Simulation summary

Within DFT (LDA), Cs2AsF5 (No. 107) is found to have an energy of formation of -2.70 eV per atom.
Within SCAN+rVV10, In2SnTeO8 (Cmmm) is found to have a volume of 12.3 Å³ per atom.